Simulation summary

Formula & System & Theory & Remark & Result \\
\hline
O-vacancy–H complex, i.e. one H sitting in V_O, in a-In$_2$O$_3$ (150 atoms per supercell) & mean across sites & DD-PBE0 & a learned potential made the glass; not checked against measurements & H incorporation energy per atom in the vacancy, referenced to H$_2$ gas, charge 0 when empty and +1 when filled, Fermi level at the CBM (negative is favorable) -0.61 eV; H incorporation energy per atom in the vacancy, referenced to H$_2$ gas, charge +2 when empty and +1 when filled, Fermi level at the CBM (negative is favorable) 0.25 eV \\
an O vacancy holding one H in amorphous In-Mg oxide (In:Mg = 5:1) & mean over sites & r2SCAN & a learned potential made the glass; not checked against measurements & H incorporation energy per atom in the vacancy, referenced to H$_2$ gas, charge 0 when empty and +1 when filled, Fermi level at the CBM (negative is favorable) -0.76 eV; H incorporation energy per atom in the vacancy, referenced to H$_2$ gas, charge +2 when empty and +1 when filled, Fermi level at the CBM (negative is favorable) 0.08 eV \\
an O vacancy holding two H in amorphous Ga-Zn oxide (Ga:Zn = 1:5) & mean over sites & HSE06 & a learned potential made the glass; not checked against measurements & H incorporation energy per atom in the vacancy, referenced to H$_2$ gas, charge 0 when empty and 0 when filled, Fermi level at the CBM (negative is favorable) -0.10 eV; H incorporation energy per atom in the vacancy, referenced to H$_2$ gas, charge +2 when empty and 0 when filled, Fermi level at the CBM (negative is favorable) -0.53 eV \\